Calculated properties

β-Ga2O3 (C2/m), Bi(Ga) defect, on the Ga site with 6 O neighbours at a mean 2.00 Å, net spin 0 μB at charge +2 and 1 μB at charge +1 | HSE06 + one-dimensional multiphonon theory (remark: from an extrapolated curve; such values missed their lab check badly, and real capture can be far faster) | direct NMP electron capture cross section, 300 K, charge state +2 2.4e-14 cm² | direct NMP electron capture cross section, 150 K, charge state +2 2.2e-14 cm² | direct NMP electron capture cross section, 450 K, charge state +2 3.6e-14 cm² | electron capture coefficient Cn at 300 K by direct multiphonon capture, initial charge state +2 5.4e-07 cm³/s | activation energy of the electron capture cross-section near 300 K, charge state +2 0.02 eV
clean (111) surface of rhodium, Cl atom (bonded to Mo, and to 2 Rh of the surface; one of 2 alike) of intact adsorbed MoCl5, coverage 1.01 per nm² | r2SCAN+rVV10 (remark: includes a rearrangement of the slab) | chlorine–molybdenum bond length 2.59 Å | d_min(Cl_ads–Rh_surf) 2.43 Å | length of the longest bond from chlorine to surface rhodium 2.52 Å | z − z(top heavy atom of the adsorbate-free surface) 2.1 Å
water-induced Si–O bond scission in aqueous Si(OSiH3)F2-OSiH3 (a molecular model of SiO2), 6 further explicit waters, in pure water, associative path | ωB97M-V/SMD//B3LYP-D4 (remark: this method missed its lab check; in ωB97M-V/SMD it lies below a neighboring minimum, so is no barrier from that side) | relative Gibbs energy of TS2 (2 H transfers, 25 °C, separated reactants = 0) 23.9 kJ/mol
Pt2Si (I4/mmm), free-standing 0.92 nm diameter [110] nanowire, 24 atoms per repeat, as Pt16Si8 | RPBE on rescaled r2SCAN geometries (remark: not checked against measurements) | energy ΔE above the bulk crystalline phase (T = 0 K) 0.569 eV atom⁻¹ | (E − E_bulk)/A at 0 K (A the nominal surface area) 1.33 J m⁻²
MgAl2O4 (Fd-3m), spinel structure, in shear on (111) along [-1-12], other stresses relaxed | DFT (r2SCAN) | lowest Christoffel eigenvalue ρv² over all propagation directions at 17.5% shear strain 14.7 GPa | lowest Christoffel eigenvalue ρv² over all propagation directions at 21% shear strain 4.6 GPa
Mo(N(CH3)2)4 adsorbed on Si-terminated tetragonal MoSi2(112) precovered with 19.4 Mo per nm², 1.65 nm² cell | rev-vdW-DF2 | shortest bond from adsorbate Mo to surface Mo 2.45 Å | minimum bond length from adsorbed-species nitrogen to surface molybdenum 2.10 Å | minimum bond length from adsorbed-species carbon to surface molybdenum 2.48 Å | minimum bond length from adsorbed-species hydrogen to surface molybdenum 2.08 Å | longest molybdenum-nitrogen bond length in the adsorbate 2.31 Å | longest carbon-nitrogen bond length in the adsorbate 1.48 Å
amorphous Al2O3 with 7.2 OH per nm², band of the O-H stretch of hydrogen-bonded OH bonded to two Al (the lower in wavenumber of 2 such; one mode per cell) at the reacting site before the step O-H* + HfCl4 → O-HfCl3* + HCl, 1.1 nm² cell | r2SCAN+rVV10 (remark: such values missed their lab check in r2SCAN+rVV10; one small patch, and a learned potential made the glass; other bonds also changed, which the equation doesn't show; rough for a hydrogen-bonded group) | anharmonic frequency (Morse estimate) 3192 cm⁻¹
alpha-quartz SiO2 (P3221), H(i)-F(O) pair, net spin 0 μB at charge +2 and 1 μB at charge +1, in a metastable form at charge +1 | DD-r2SCAN (remark: one charge is never the lowest (negative U); the pair isn't bound at some charges; such values missed their lab check) | vertical excitation energy from the defect level to the CBM, initial charge state +1 7.26 eV | vertical PL energy, valence band hole captured by the defect at q = +1 3.32 eV
solid Mn(C5H4I)(CO)3 (C5H4I has SMILES Ic1cc[cH-]c1), molecular crystal, space group P212121, 4 formula units per primitive cell | r2SCAN+rVV10//rev-vdW-DF2 (remark: the same calculation in rev-vdW-DF2 missed its lab check on differences between like compounds; melting and decomposition are ignored; a very soft mode may overstate the entropy and pressure) | decadic logarithm of the saturation pressure p_sat in Pa at 0 °C -1.9 | decadic logarithm of the saturation pressure p_sat in Pa at 25 °C -0.4 | decadic logarithm of the saturation pressure p_sat in Pa at 50 °C 0.9 | decadic logarithm of the saturation pressure p_sat in Pa at 100 °C 2.9 | solid–vapour equilibrium temperature at 1 Torr 353 K
Ni2Si (Pnma), Ar(i) defect, Ar takes a site of Si and pushes that atom out, under 1 bar of Ar, if no compound forms | DFT (r2SCAN) (remark: not checked against measurements; the whole cell distorts with the interstitial, so it may depend much on the cell's size; the small cell strains the interstitial, raising its energy) | common logarithm of the equilibrium Ar-to-host atom ratio in solid solution at 100 °C -157.7 | common logarithm of the equilibrium Ar-to-host atom ratio in solid solution at 400 °C -90.4 | common logarithm of the equilibrium Ar-to-host atom ratio in solid solution at 800 °C -59.2
vacancy-compensated Y-doped Pca2₁ HfO2 (Y on 6.25% of cation sites, vacancies on 1.56% of O sites) with the dopants filling adjacent cation planes normal to b in turn, stress-free, Hf30Y2O63 cell, single domain, axis 1 the long one and 3 along the polarization as counted from fluorite | hybrid DFT (HSE06) (remark: not checked against measurements) | piezoelectric stress coefficient e33 -1.40 C/m² | piezoelectric stress coefficient e31 -1.84 C/m² | piezoelectric stress coefficient e32 -1.48 C/m² | piezoelectric stress coefficient e15 -0.31 C/m² | piezoelectric stress coefficient e24 0.49 C/m²
bare Ti(0001), ordered monolayer of the thiol C4H10S (R-SH → RS* + ½ H2, R = butyl) | rev-vdW-DF2 (remark: not checked against measurements; r2SCAN+rVV10's magnetism here may be an artefact; a small difference, which magnifies errors; at one density or more, without spin, though the layer may be magnetic) | grafting energy per additional molecule between grafting densities of 3.85 and 4.49 nm⁻² (negative = favourable) -1.9 eV | grafting energy per additional molecule between grafting densities of 4.49 and 5.39 nm⁻² (negative = favourable) -3.5 eV
ferroelectric orthorhombic HfO2, Lu(Hf) defect, charge 0, spin 1/2, about C1 symmetry, nucleus: Hf with 7 O at 2.03 to 2.24 Å, 2.24 Å from the atom with the most spin | DD-PBE0 on HSE06 geometries (remark: a lower, rearranged state exists; the defect's images may have set the spin's place; the electron may be partly the host's own) | site spin magnetisation (Voronoi-cell integration) -0.004 electrons
the reaction N2H4* → 2 NH2* on Ru(0001) precovered with 1.3 chd per nm², 1.59 nm² cell, chd: 1,3-cyclohexadiene | harmonic transition-state theory on rev-vdW-DF2 (remark: this method missed its lab check on clean surfaces' barriers; the search may have missed a lower arrangement of the layer; any barrier to entering the layer is left out) | log10 of the reactive sticking probability at 300 °C, assuming no blocking by the layer 0.0
2H-WSe2, O(Se)-Nb(W) pair, 2H polytype, at the measured lattice, charge -1, Cs symmetry | hybrid DFT (HSE06) | average distance between the defect O atom and 2 neighboring W atoms 2.050 Å
a-In–Ga–Zn–O with cation ratio In:Ga:Zn = 3:1:2, O atom (bonded to 2 In, 1 Ga and 1 Zn; 3.22 Å from the defect) at an O vacancy holding two H (charge +2; as one H on metal and a hydroxyl; the missing O was bonded to 4 In; nearest metals In at 2.1 Å, In at 2.3 Å, In at 2.3 Å, In at 2.6 Å and Ga at 3.5 Å) | DFT (r2SCAN) (remark: such values missed their lab check; a learned potential made the glass) | oxygen-17 quadrupolar coupling C_Q -2.81 MHz | quadrupolar asymmetry 0.88
wurtzite GaN (P63mc), Sc(Ga)-S(N) pair, charge +1, atom: Sc with 4 N at 2.03 to 2.44 Å and 1 S at 2.48 Å, part of the defect | DFT (r2SCAN) | ground-state partial charge on scandium from Bader analysis 1.84 e
Tc-doped 2H-MoS2 (P63/mmc) with 4.17% of Mo sites substituted (7.7×10²⁰ cm⁻³), bulk layered crystal, periodic array of neutral dopants, at the undoped r2SCAN+rVV10 lattice, site symmetry mm2, no spin-orbit coupling | TASK on r2SCAN+rVV10 geometries (remark: not checked against measurements; another form is close in energy, and other methods may prefer it) | calculated centre of gravity of the majority-spin impurity band in the band gap above the top of the valence band 0.74 eV | calculated in-gap impurity band minimum above the VBM (majority spin) 0.57 eV | calculated upper edge of the majority-spin impurity band in the gap, measured from the valence band maximum 0.82 eV | fractional occupation of the majority-spin impurity band in the band gap 99 % | weight of the majority-spin in-gap impurity states on the Tc site 31 % | fraction of the majority-spin in-gap impurity band localized on the nearest neighbors of Tc 15 %
clean wz-ZnO(10-10) surface, ordered monolayer of the phosphonic acid C6H2F5O3P (R-PO(OH)2 → RPO3H* + H*, R = pentafluorophenyl, H* on a surface anion), 2.98 molecules per nm², 1 per cell | BEEF-vdW on rev-vdW-DF2 geometries (remark: not checked against measurements) | per-molecule reaction energy ΔEr (from the uncoated surface and gaseous reactant, ΔEr < 0 favorable) -3.27 eV
O interstitial near the amorphous ZrO2/amorphous Al2O3 interface, 1.2 Å into the amorphous Al2O3 from interface 2, bonded to 1 Al + 1 O + 1 Zr at charge 0, bonded to 2 Al + 1 Zr at charge -2, Fermi level at the VBM of amorphous ZrO2, against O2 molecules | HISS (remark: one site in one model; not checked against measurements) | defect formation energy in charge state 0 0.54 eV | defect formation energy in charge state -1 3.75 eV
cubic Y2O3 (Ia-3), vacancy of O next to interstitial H, charge -1, C1 symmetry, local vibrational mode: the 2nd highest of 3 | PBEsol at r2SCAN's lattice | mode frequency (harmonic) 1070 cm⁻¹
amorphous InZnO_x (In/Zn = 1/5), Zn atom (with a share of the trapped electrons; neighbours O at 1.96, 1.98 and 1.99 Å; nearest metal Zn at 2.34 Å; 4.86 Å from the defect) at interstitial H (charge -1; as a hydroxyl; nearest metals Zn at 2.3 Å, Zn at 2.3 Å, Zn at 2.6 Å, In at 2.6 Å and In at 2.6 Å) | HSE06 on r2SCAN geometries (remark: such values missed their lab check; a learned potential made the glass; metals trap two of the electrons, and in HSE06 such forms are almost never as stable as charge +1) | QCC C_Q for Zn-67 9.7 MHz | quadrupolar asymmetry 0.89
(001)-oriented polar orthorhombic Hf0.5Zr0.5O2 (space group Pca2_1) between short-circuited oxygen-terminated RuO2(100) electrodes, 8 cation planes thick, ordered alloy, rutile RuO2 strained to fit the film, abrupt single-domain model, polarization counted from cubic fluorite, with 1/2 O removed and 1/2 F added for each outermost cation at its top interface, polarized away from the top interface | r2SCAN+rVV10 (remark: not checked against measurements; an energy is sensitive to spin; the reference film became distorted at an interface; includes any change in the interface's reconstruction) | energy change from the stoichiometric interface (relative to O2 and F2 at 0 K, uncorrected) -1.93 eV per O replaced
Si vacancy near the interface of a HfO2/SiO2 stack on Si(110), 2.8 Å into the Si from interface 1, the upper (110) face of Si against SiO2, at a site bonded to 4 Si | hybrid DFT (HSE06) (remark: one site in one model; shallow levels aren't counted) | thermodynamically stable charge state across the entire band gap of Si 0.00 e